[PBEsol ΔSCF on r2SCAN geometries] β-Ga2O3, hafnium at the gallium position complexed with a gallium monovacancy (Hf_Ga–V_Ga), charge -2, on the Ga site with 4 O at 1.84 to 1.87 Å, atom: O with 3 Ga at 1.89 to 1.94 Å, 2.0 Å from the defect (remark: such values missed their lab check): oxygen 1s core-electron binding energy minus its value at the same site in the defect-free lattice = -1.81 eV, O 1s binding energy minus its site-averaged value in the defect-free lattice = -1.70 eV
[DFT-PBEsol] hydroxylated monoclinic HfO2(-111) slab carrying 2.3 bridging and 2.3 terminal OH groups per square nanometer, band of the O-H stretch of hydrogen-bonded OH bonded to two Hf (one mode per cell) at the reacting site before the step O-H* + AlMe3 → O-AlMe2* + CH4, A_cell = 1.3 nm²: ⟨d⟩ of the stretching bonds = 1.030 angstrom
[LAK on r2SCAN geometries] amorphous In-Ga-Zn oxide (In:Ga:Zn = 4:1:1), In atom (bonded to 6 O; 2.97 Å from the defect) (the lower in coupling of 2 such) at interstitial H (charge -1; as a hydroxyl; nearest metals Zn at 2.4 Å, In at 2.5 Å, Zn at 2.7 Å, In at 2.8 Å and In at 3.0 Å) (remark: such values missed their lab check, which had only other elements; a learned potential made the glass; it may ionize in a larger cell; metals trap two of the electrons, and in HSE06 such forms are almost never as stable as charge +1): ¹¹⁵In NQCC (C_Q) = -153 MHz
[r2SCAN+rVV10] tetragonal (P42/nmc) ZrO2 with V on 3.12% of the cation sites and N on 1.56% of the anion sites, stress-free, one quasi-random Zr31VO63N cell: ECN of V = 3.9, mean bond length around V = 1.776 angstrom, ECN of Zr = 6.6, mean bond length around Zr = 2.152 angstrom, ECN of O = 3.2, mean bond length around O = 2.137 angstrom
[r2SCAN with semicore states] amorphous indium-gallium oxide (1:1 In:Ga), O atom (bonded to 3 In at 2.13 to 2.16 Å), defect-free, melt-quenched sample 5 (remark: such values missed their lab check; a learned potential made the glass): ¹⁷O quadrupolar coupling constant C_Q = 2.58 MHz
[r2SCAN on r2SCAN+rVV10 geometries] clean Ti(0001), reacted MeOH (split into CH3O (on Ti) and H (on Ti)), θ = 0.84 nm⁻² (remark: other products may be lower): surface work function in the presence of the adsorbate = 4.07 eV
[r2SCAN ΔSCF on r2SCAN+rVV10 geometries] clean GaAs(110) surface, C atom (bonded to 3 H and C) of intact adsorbed Pt(MeCp)Me3, θ = 0.74 nm⁻² (remark: its lab check passed, but had no case like this; partly dissociated, with a bond stretched by over 18%): E_B(C 1s) (adsorbate-free surface E_vac = 0, calibrated to one experimental line) = 289.94 eV
[HSE06+rVV10 on r2SCAN+rVV10 geometries] one Cs atom on free-standing monolayer 1H-WS2 with two neighbouring S vacancies in the upper face, where it lands from above, in a periodic sheet of 79 atoms: top filled electronic level, measured from the vacuum level on the side where the atom sits = -4.30 eV, LUMO energy relative to the vacuum level on the atom's side = -3.54 eV
[r2SCAN-D4/SMD//B3LYP-D4] the aqueous cleavage of the Si-O bond of SiF3-OSiH3 (a cluster model of SiO2) by H3PO4 with H3O⁺, 3 further explicit waters, etchant at 1 mol/L, its parts already together, associative path (remark: this method missed its lab check; no saddle was found, so a constrained structure stands in for it): Gibbs free energy of TS3 (Si-O bond cleavage) relative to the separated reactants at 25 °C = 56.7 kJ mol⁻¹
[rev-vdW-DF2] the reaction Si2Cl6* → SiCl2SiCl3* + Cl* on Si-terminated Mo3Si(110) precovered with 14.8 F per nm², 1.35 nm² cell (remark: this method missed its lab check on clean surfaces' barriers; the layer has a lower arrangement that the search missed; the surface itself rearranges; counts from the reactant's rearranged layer; the top may be too high, as its layer is in a higher form than the reactant's; may include a further rebuilding of the surface; a lower path may have been missed): saddle-point energy with respect to the gaseous reactant = 2.03 eV
[DFT-r2SCAN] BAs (F-43m) with Si on 3.12% of the As sites (1.1×10²¹ cm⁻³), periodic array of neutral dopants, at the undoped r2SCAN lattice, no spin-orbit coupling (remark: not checked against measurements): no. of itinerant holes per dopant atom = 1
[HISS] silicon vacancy close to the Si(111)/SiO2 interface, in Si, 1.9 Å from interface 1, site coordinated by 4 Si, E_F at the Si VBM, chemical potential referenced to Si (remark: one site in one model; not checked against measurements): E^f (q = +2) = 3.32 eV, E^f (q = +1) = 3.30 eV